{"formula": "MgPb2I6", "sg": "C2/m", "xc": "rVV10", "hole conductivity effective mass (directional harmonic mean) [m₀]": 0.671, "arithmetic mean of the Voigt and Reuss shear moduli [GPa]": 7.16, "polycrystalline Young's modulus (Hill) [GPa]": 18.84, "Poisson's ratio (Voigt–Reuss–Hill average)": 0.315}
{"formula": "CaTiIrGa", "sg": "F-43m", "xc": "HSE06", "hole conductivity effective mass (directional harmonic mean) [m₀]": 0.849, "arithmetic mean of the Voigt and Reuss shear moduli [GPa]": 52.38, "polycrystalline Young's modulus (Hill) [GPa]": 139.4, "elastic stiffness c11 [GPa]": 199.5, "elastic stiffness c12 [GPa]": 105.5, "elastic stiffness c44 [GPa]": 56.34}
{"formula": "Ir4Bi3AsS4", "sg": "R3", "xc": "PBEsol", "hole conductivity effective mass (directional harmonic mean) [m₀]": 0.410, "arithmetic mean of the Voigt and Reuss shear moduli [GPa]": 83.90, "polycrystalline Young's modulus (Hill) [GPa]": 212.7, "highest zone-center phonon frequency of the computed cell [1/cm]": 361.8, "mixing enthalpy with respect to P213 IrBiS and P213 IrAsS [meV per atom]": 44.91, "Poisson's ratio (Voigt–Reuss–Hill average)": 0.267}
{"formula": "CaMg3Nb2N6", "sg": "P1", "xc": "TPSS", "hole conductivity effective mass (directional harmonic mean) [m₀]": 0.648, "mixing enthalpy with respect to C2/c Ca2NbN3 and C2/c Mg2NbN3 [meV per atom]": 32.43}
{"formula": "Zn5S4Te", "sg": "I-4", "xc": "r2SCAN+D3(BJ)", "hole conductivity effective mass (directional harmonic mean) [m₀]": 0.383}
{"formula": "FrAgSnCl5F", "sg": "P1", "xc": "HISS", "remark": "doubtful", "hole conductivity effective mass (directional harmonic mean) [m₀]": 5.760}
{"formula": "Li3Hg2In3S8", "sg": "P-4", "xc": "HLE16", "hole conductivity effective mass (directional harmonic mean) [m₀]": 0.930}
{"formula": "half-Heusler HfPtPb", "sg": "F-43m", "xc": "TASK", "hole conductivity effective mass (directional harmonic mean) [m₀]": 0.186}
{"formula": "Fr2NaInF6", "sg": "Fm-3m", "xc": "HSE06", "remark": "doubtful", "hole conductivity effective mass (directional harmonic mean) [m₀]": 2.171}
{"formula": "Pb6Te3SeS2", "sg": "Pmmm", "xc": "r2SCAN+rVV10", "remark": "doubtful", "hole conductivity effective mass (directional harmonic mean) [m₀]": 0.109}
{"formula": "Cd5SeS2Te2", "sg": "Cm", "xc": "PBEsol", "remark": "doubtful: the gap is so narrow that the bands may be inverted", "hole conductivity effective mass (directional harmonic mean) [m₀]": 0.413}
{"formula": "RbNbCl6", "sg": "R-3", "xc": "PBEsol", "remark": "doubtful", "hole conductivity effective mass (directional harmonic mean) [m₀]": 2.450}
{"formula": "Ru4Sb3AsS4", "sg": "P1", "xc": "PBEsol", "hole conductivity effective mass (directional harmonic mean) [m₀]": 0.645, "mixing enthalpy with respect to P21 RuAsS and P21 RuSbS [meV per atom]": 8.155}
{"formula": "K2TaNbO6", "sg": "Imm2", "xc": "HSE06", "remark": "doubtful", "hole conductivity effective mass (directional harmonic mean) [m₀]": 1.421}
{"formula": "GeBi2S4", "sg": "R-3m", "xc": "optB86b-vdW", "remark": "doubtful", "hole conductivity effective mass (directional harmonic mean) [m₀]": 0.431}
{"formula": "CeTi2O6", "sg": "P-31m", "xc": "MGGAC", "hole conductivity effective mass (directional harmonic mean) [m₀]": 2.915}